Computed values

r2SCAN on r2SCAN+rVV10 geometries run on β-Si3N4(0001) surface with 6.0 NH2 and 6.0 NH groups per nm², N atom (in C7H14HfN3; bonded to H, N and Hf; accepting an H bond from N) of the adsorbed product of the step N-Hf(C5H5)(NMe2)2* + N2H4 → N-Hf(C5H5)(NMe2)(NHNH2)* + HNMe2 (earlier: HfCp(NMe2)3 binds at N-H and loses NMe2 as HNMe2), 0.67 nm⁻² coverage (remark: the product may have lower forms) finished: initial-state Bader charge of N (no core hole) = -0.90 e, Bader charge on N in the core-hole state, including the charge of the hole = -0.88 e, Bader electrons gained by the adsorbate upon core-hole creation (overestimates the charge transfer) = 0.16